According to RPBE, Th impurity at the Σ9 (114)[1-10] symmetric tilt grain boundary in face-centered cubic Ir (one impurity atom per 1.25 nm²) (remark: the same calculation in r2SCAN missed its lab check) has a segregation energy from a substitutional site in bulk Ir (negative if bound) (most stable site) of -3.24 eV.